First-principles data

am-InGaZnO$_4$, H atom (neighbours Ga at 1.58 Å (which has 3 O), Zn at 1.95 Å (3 O); nearest O at 2.72 and 2.75 Å) at an O vacancy holding one H (charge -1; as H on metal; the missing O was bonded to 2 Ga and 1 Zn; nearest metals Zn at 1.6 Å, Ga at 1.8 Å, Ga at 1.9 Å, Zn at 3.2 Å and In at 3.3 Å) | DFT-r2SCAN (remark: such values missed their lab check, which had only other elements; a learned potential made the glass; it may ionize in a larger cell; metals trap two of the electrons, and in HSE06 such forms are almost never as stable as charge +1) | C_Q (e²qQ/h) of ²H: 0.081 MHz | EFG asymmetry parameter η: 0.10
amorphous In2O3, H atom (neighbours In at 1.83 Å (which has 5 O), In at 1.96 Å (5 O); nearest O at 2.52 and 2.53 Å) at an O vacancy holding one H (charge -1; as H on metal; the missing O was bonded to 3 In; nearest metals In at 1.4 Å, In at 1.9 Å, In at 2.3 Å, In at 3.1 Å and In at 3.8 Å) | HSE06 on r2SCAN geometries (remark: such values missed their lab check, which had only other elements; a learned potential made the glass; metals trap two of the electrons, and in HSE06 such forms are almost never as stable as charge +1) | C_Q (e²qQ/h) of ²H: 0.065 MHz | EFG asymmetry parameter η: 0.23
amorphous multicomponent oxide with In, Ga and Zn cations in a mole ratio of 1:1:4, H atom (neighbours Ga at 1.77 Å (which has 3 O), Ga at 1.91 Å (3 O), Zn at 1.98 Å (4 O); nearest O at 2.75 and 2.80 Å) at an O vacancy holding two H (charge +2; as one H on metal and a hydroxyl; the missing O was bonded to 2 Ga and 1 Zn; nearest metals Ga at 1.8 Å, Zn at 1.9 Å, Ga at 2.0 Å, Ga at 3.2 Å and Ga at 3.4 Å) | DFT-r2SCAN (remark: such values missed their lab check, which had only other elements; a learned potential made the glass; the sign means little, as η is near 1) | C_Q (e²qQ/h) of ²H: -0.040 MHz | EFG asymmetry parameter η: 0.90
am-Ga$_2$O$_3$, H atom (neighbours Ga at 1.61 Å (which has 3 O), Ga at 1.77 Å (5 O); nearest O at 2.33 and 2.56 Å) at an O vacancy holding one H (charge +1; as H on metal; the missing O was bonded to 3 Ga; nearest metals Ga at 1.7 Å, Ga at 1.9 Å, Ga at 2.1 Å, Ga at 3.3 Å and Ga at 3.4 Å) | DFT-r2SCAN (remark: such values missed their lab check, which had only other elements; a learned potential made the glass) | C_Q (e²qQ/h) of ²H: 0.083 MHz | EFG asymmetry parameter η: 0.42
amorphous multicomponent oxide with In, Ga and Zn cations in a mole ratio of 1:3:2, H atom (of a hydroxyl; nearest O at 1.017 and 1.61 Å; its O has Ga at 1.96 Å (which has 4 O), Zn at 1.99 Å (4 O), Zn at 2.14 Å (4 O)) at interstitial H (charge -1; as a hydroxyl; nearest metals Ga at 2.4 Å, Zn at 2.5 Å, Zn at 2.5 Å, Zn at 2.7 Å and Ga at 2.7 Å) | HSE06 on r2SCAN geometries (remark: such values missed their lab check, which had only other elements; a learned potential made the glass; metals trap two of the electrons, and in HSE06 such forms are almost never as stable as charge +1; includes a lasting rearrangement of the glass) | C_Q (e²qQ/h) of ²H: 0.155 MHz | EFG asymmetry parameter η: 0.04
amorphous multicomponent oxide with In, Ga and Zn cations in a mole ratio of 3:2:1, H atom (neighbours In at 1.79 Å (which has 4 O); nearest O at 2.69 and 2.86 Å) at an O vacancy holding one H (charge -1; as H on metal; the missing O was bonded to 2 In, 1 Ga and 1 Zn; nearest metals Ga at 2.1 Å, In at 2.1 Å, Zn at 2.4 Å, In at 2.5 Å and In at 3.6 Å) | LAK on r2SCAN geometries (remark: such values missed their lab check, which had only other elements; a learned potential made the glass; metals trap two of the electrons, and in HSE06 such forms are almost never as stable as charge +1; includes a lasting rearrangement of the glass) | C_Q (e²qQ/h) of ²H: 0.056 MHz | EFG asymmetry parameter η: 0.03
amorphous multicomponent oxide with In, Ga and Zn cations in a mole ratio of 5:1:3, H atom (neighbours In at 1.89 Å (which has 5 O), In at 1.93 Å (5 O), In at 2.31 Å (5 O); nearest O at 2.53 and 2.57 Å) at an O vacancy holding one H (charge +1; as H on metal; the missing O was bonded to 3 In and 1 Zn; nearest metals Zn at 1.6 Å, In at 2.1 Å, In at 2.6 Å, Zn at 3.0 Å and In at 3.0 Å) | HSE06 on r2SCAN geometries (remark: such values missed their lab check, which had only other elements; a learned potential made the glass) | C_Q (e²qQ/h) of ²H: 0.040 MHz | EFG asymmetry parameter η: 0.50
amorphous multicomponent oxide with In, Ga and Zn cations in a mole ratio of 2:2:1, H atom (of a hydroxyl; nearest O at 0.991 and 1.67 Å; its O has In at 2.08 Å (which has 5 O), In at 2.13 Å (6 O)) at interstitial H (charge -1; as a hydroxyl; nearest metals Ga at 2.4 Å, In at 2.6 Å, In at 2.6 Å, In at 2.6 Å and In at 2.9 Å) | DFT-r2SCAN (remark: such values missed their lab check, which had only other elements; a learned potential made the glass; it may ionize in a larger cell; metals trap two of the electrons, and in HSE06 such forms are almost never as stable as charge +1) | C_Q (e²qQ/h) of ²H: 0.207 MHz | EFG asymmetry parameter η: 0.06